First-principles data

[DFT (PBEsol)] YMo₃WCu₃O₁₂ (R3̄): computed band gap = 0.00 eV